{"compound": "HfTiMoPt", "space_group": "I4/mmm", "method": "DFT-PBEsol", "ΔE_f [eV per atom]": -0.60}